α-quartz SiO2(0001) with 9.7 geminal silanols per nm², C atom (in C12H33HfN4; bonded to 3 H and C; C-C 1.53 Å; one of 3 alike) of reacted Hf(NEtMe)4 (turned into C12H33HfN4 (with H from the slab, on O)), coverage 0.70 per nm² by HSE06 ΔSCF on r2SCAN+rVV10 geometries (remark: not checked against measurements; other products may be lower) => carbon 1s core-electron binding energy shift (ΔCEBE) from the C site with 3 H and one C as bonded neighbours in an isolated TEMAH molecule -0.09 eV
Si0.5Ge0.5(100)-(2×1), with one Cl on each dimer atom, C atom (in CH3; bonded to 3 H, and to Ge of the surface) of reacted GaMe3 (split into C2H6ClGa (with Cl from the slab, on Cl) and CH3 (on Ge)), coverage 0.82 per nm² by PBEsol ΔSCF on r2SCAN+rVV10 geometries (remark: not checked against measurements; one random arrangement of the alloy; other products may be lower) => C 1s core-level shift relative to C bonded to 3 H and Ga in gas-phase GaMe3 -0.31 eV
4H-SiC (space group P63mc), Se on C's site, 4H polytype, charge 0, on the C site with 4 Si at 1.88 to 1.90 Å, atom: C with 4 Si at 1.84 to 1.90 Å, 3.2 Å from the defect by r2SCAN ΔSCF (remark: such values missed their lab check) => C 1s BE shift referenced to the same crystallographic site in the pristine host 0.30 eV, C 1s core-level binding energy shift relative to the average over C sites in the perfect crystal 0.28 eV, C 1s initial-state CLS vs. the equivalent site in defect-free bulk 0.34 eV, ΔEB(C 1s) due to final-state effects (vs. the same site in the pristine host) -0.04 eV
(001)-oriented monoclinic HfO2 after surface hydroxylation (7.6 × 10¹⁴ OH/cm² in bridging sites), C atom (in C6H16HfN2; bonded to 3 H and N; one of 2 alike) of the adsorbed product of the step O-H* + O-Hf(NEtMe)3* → (O)2Hf(NEtMe)2* + HNEtMe (earlier: Hf(NEtMe)4 binds at O-H and loses NEtMe as HNEtMe), 0.95 nm⁻² coverage by r2SCAN ΔSCF on r2SCAN+rVV10 geometries (remark: not checked against measurements; the product may have lower forms) => carbon 1s core-electron binding-energy shift relative to C bonded to 3 H and N in gaseous Hf(NEtMe)4, averaged over 4 such atoms -0.35 eV, initial-state contribution to the C 1s core-level binding-energy shift relative to C bonded to 3 H and N in gaseous Hf(NEtMe)4, averaged over 4 such atoms 0.68 eV, screening contribution to the C 1s CLS relative to gas-phase TEMAHf (C bonded to 3 H and N, averaged over 4 such atoms) -1.03 eV
fluorinated wurtzite ZnO(10-10) slab, 11.9 F per nm², C atom (in CH3; bonded to 3 H, and to Zn of the surface) of reacted GaMe3 (split into C2H6Ga (on F and O) and CH3 (on Zn)), 0.75 nm⁻² coverage by r2SCAN ΔSCF on r2SCAN+rVV10 geometries (remark: not checked against measurements; the surface is metastable, as it has a lower form; other products may be lower) => C 1s core-level shift relative to C bonded to 3 H and Ga in gas-phase GaMe3 0.32 eV, initial-state contribution to the C 1s core-level shift relative to C bonded to 3 H and Ga in gaseous GaMe3 1.45 eV, final-state part of the C 1s binding-energy shift vs. C bonded to 3 H and Ga in gas-phase TMGa -1.13 eV
O-precovered Ru(0001) (0.25 ML, hcp sites, 2×2), C atom (in CH3ClSi; bonded to 3 H and Si) of reacted SiMeCl3 (split into CH3ClSi (on O and Ru) and 2 × Cl (on Ru)), 0.99 nm⁻² coverage by r2SCAN ΔSCF on r2SCAN+rVV10 geometries (remark: not checked against measurements; other products may be lower) => core-level C 1s binding-energy shift (relative to C bonded to 3 H and Si in gaseous SiMeCl3, after adding the adsorbate-free surface's work function) -1.96 eV, initial-state part of the C 1s shift (relative to C bonded to 3 H and Si in gaseous SiMeCl3, after adding the adsorbate-free surface's work function) 0.01 eV, final-state (screening) part of the C 1s shift (relative to C bonded to 3 H and Si in gaseous SiMeCl3, after adding the adsorbate-free surface's work function) -1.97 eV
OH-terminated amorphous Al2O3 (7.2 OH nm⁻²), C atom (bonded to 3 H and C; one of 9 alike) of intact adsorbed Ta(NtBu)(NEt2)3, 0.45 nm⁻² coverage by PBEsol ΔSCF on r2SCAN+rVV10 geometries (remark: not checked against measurements; one small patch, and a learned potential made the glass; the surface is metastable, as it has a lower form; at best metastable, as a reacted form is lower) => core-level C 1s binding-energy shift (relative to C bonded to 3 H and C in gaseous Ta(NtBu)(NEt2)3, a mean over 9 such atoms) -0.49 eV
F/Si(100)-(2×1) (1 ML, one F per dimer atom), C atom (in C6H15O3Si; bonded to 2 H, O and C; one of 3 alike) of reacted Si(OEt)4 (split into C6H15FO3Si (with F from the slab, with no bond to the surface) and C2H5O (on Si)), 0.85 nm⁻² coverage by r2SCAN ΔSCF on r2SCAN+rVV10 geometries (remark: not checked against measurements; other products may be lower) => core-level C 1s binding-energy shift relative to C bonded to 2 H, O and C in gaseous Si(OEt)4 0.07 eV, initial-state part of the C 1s shift (relative to C bonded to 2 H, O and C in gaseous Si(OEt)4) 1.04 eV, final-state (screening) part of the C 1s shift (relative to C bonded to 2 H, O and C in gaseous Si(OEt)4) -0.97 eV
OH-terminated amorphous Ta2O5 (4.7 OH nm⁻²), C atom (in C12H29N3Ta; bonded to 2 H, N and C; one of 4 alike) of the adsorbed product of the step O-H* + Ta(NtBu)(NEt2)3 → O-Ta(NtBu)(NEt2)2* + HNEt2, 0.79 nm⁻² coverage by r2SCAN ΔSCF on r2SCAN+rVV10 geometries (remark: not checked against measurements; one small patch, and a learned potential made the glass; the surface is metastable, as it has a lower form; the product may have lower forms) => core-level C 1s binding-energy shift (relative to C bonded to 2 H, N and C in gaseous Ta(NtBu)(NEt2)3, a mean over 6 such atoms) -1.34 eV, initial-state part of the C 1s shift (relative to C bonded to 2 H, N and C in gaseous Ta(NtBu)(NEt2)3, a mean over 6 such atoms) -0.48 eV, final-state (screening) part of the C 1s shift (relative to C bonded to 2 H, N and C in gaseous Ta(NtBu)(NEt2)3, a mean over 6 such atoms) -0.86 eV
uncovered (111) face of copper, C atom (bonded to O and Ru) of intact adsorbed tricarbonyl(1,3-cyclohexadiene)ruthenium, 1.14 nm⁻² coverage by PBEsol ΔSCF on r2SCAN+rVV10 geometries (remark: not checked against measurements; partly dissociated, with a bond stretched by over 18%; at best metastable, as a reacted form is lower) => core-level C 1s binding-energy shift (relative to C bonded to O and Ru in gaseous Ru(chd)(CO)3, after adding the adsorbate-free surface's work function) -1.70 eV
adsorbate-free hexagonal La2O3(0001), C atom (in C4F3; bonded to 2 C and F) of reacted hexafluorobutadiene (split into 3 × F (on La) and C4F3 (on La and O)), 0.83 nm⁻² coverage by PBEsol ΔSCF on r2SCAN+rVV10 geometries (remark: not checked against measurements; other products may be lower; a little less sure, as it converged slowly) => carbon 1s core-level binding-energy shift relative to carbon bonded to 2 carbon and F in gaseous C4F6 -1.86 eV
a-Si3N4 surface at coverages of 4.3 nm⁻² for NH2 and 4.3 nm⁻² for NH, C atom (in a molecule with no bond to the surface; bonded to 3 F and C; one of 2 alike) of intact adsorbed hexafluoroacetylacetone (enol), 0.86 nm⁻² coverage by HSE06 ΔSCF on r2SCAN+rVV10 geometries (remark: not checked against measurements; one small patch, and a learned potential made the glass; the surface is metastable, as it has a lower form; at best metastable, as a reacted form is lower; less sure, as electrons probably drifted into a level that the hole pulls down) => C 1s binding energy shift referenced to gas-phase 1,1,1,5,5,5-hexafluoro-2,4-pentanedione (C bonded to 3 F and C), mean over 2 such atoms -1.84 eV
SiO2 on the polar faces of 4H-SiC, C atom (bonded to 3 Si at 1.88 to 1.90 Å and 1 P at 1.89 Å; bonded to the added P; 1.4 Å into the 4H-SiC from the interface at the Si face (0001) of 4H-SiC) at a Si dangling bond (backed by three C) with P in place of the Si (charge 0; 0.6 Å into the 4H-SiC from the interface at the Si face (0001) of 4H-SiC) in a stack by r2SCAN ΔSCF on HSE06 geometries (remark: atoms' shifts narrowly missed their lab check; one small model of the interface) => C 1s core-level shift relative to the mean binding energy inside defect-free 4H-SiC 0.32 eV
uncovered (111) face of rhodium, C atom (bonded to 3 H and Al, and to Rh of the surface) of intact adsorbed AlMe2(OiPr), 1.01 nm⁻² coverage by r2SCAN ΔSCF on r2SCAN+rVV10 geometries (remark: not checked against measurements; partly dissociated, with a bond stretched by over 18%; at best metastable, as a reacted form is lower) => core-level C 1s binding-energy shift (relative to C bonded to 3 H and Al in gaseous AlMe2(OiPr), 1.95 Å from its heavy neighbour, after adding the adsorbate-free surface's work function) -0.86 eV, initial-state part of the C 1s shift (relative to C bonded to 3 H and Al in gaseous AlMe2(OiPr), 1.95 Å from its heavy neighbour, after adding the adsorbate-free surface's work function) 2.22 eV, final-state (screening) part of the C 1s shift (relative to C bonded to 3 H and Al in gaseous AlMe2(OiPr), 1.95 Å from its heavy neighbour, after adding the adsorbate-free surface's work function) -3.08 eV
uncovered (110) face of tungsten, C atom (bonded to 3 H and C; 2.8 Å above the adsorbate-free surface's top heavy atom) of intact adsorbed ZnEt2, 0.88 nm⁻² coverage by r2SCAN ΔSCF on r2SCAN+rVV10 geometries (remark: not checked against measurements; at best metastable, as a reacted form is lower) => C 1s CLS (reference: C bonded to 3 H and C in gas-phase Et2Zn, work function φ of the adsorbate-free surface added) -1.07 eV, initial-state part of the C 1s shift (relative to C bonded to 3 H and C in gaseous ZnEt2, after adding the adsorbate-free surface's work function) 1.68 eV, final-state (screening) part of the C 1s shift (relative to C bonded to 3 H and C in gaseous ZnEt2, after adding the adsorbate-free surface's work function) -2.75 eV
pristine monoclinic ZrO2(-111), C atom (in C2F3O2; bonded to 3 F and C) of reacted CF3COOH (split into C2F3O2 (on Zr) and H (on O)), 0.75 nm⁻² coverage by r2SCAN ΔSCF on r2SCAN+rVV10 geometries (remark: not checked against measurements; other products may be lower) => C 1s BE shift (reference: C attached to C and 3 F in CF3COOH vapor) -1.79 eV, C 1s chemical shift in the initial-state approximation, referenced to carbon bonded to 3 F and one C in the free CF3COOH molecule -0.55 eV, ΔBE_final-state(C 1s) vs. C bonded to 3 F and C in CF3COOH(g) -1.24 eV